Calculated properties

1. rhombohedral Pb<sub>2</sub>MgN<sub>6</sub>C<sub>6</sub>O<sub>6</sub> (#148), on the lattice of Ba2MgN6C6O6: HSE06+BSE exciton binding energy (lowest direct state) 0.758 eV, E<sub>X</sub> (lowest bright state) 4.340 eV, refractive index n at 589 nm with electron-hole interaction 2.280
2. h-BN (P63/mmc), +1.5% uniaxial strain along [1-100]: G0W0+BSE exciton binding energy (lowest direct state) 0.832 eV, E<sub>X</sub> (lowest bright state) 5.704 eV, refractive index n at 589 nm with electron-hole interaction 2.119 [observed: unstrained BN (hexagonal (graphite-like), P63/mmc): refractive index 1.8 (300 K, infrared); unstrained BN (hexagonal, P63/mmc): exciton binding energy 130 meV]